Calculated properties

compound & symmetry & system & method & result \\
\hline
Y6MoO12 & R-3, No. 148 & uniaxial [11-20] strain of +3% & r2SCAN+D3(BJ) & average electronic part of the relative permittivity 4.452; directionally averaged long-wavelength refractive index 2.110 \\
BaCaSbH & P-6m2 & - & AFQMC & cohesive energy per atom 3.196 eV atom⁻¹ \\